At the r2SCAN meta-GGA level, Ca2Ag2Zn3 (C2/m) shows a states at the Fermi level of 0.45 per eV per atom.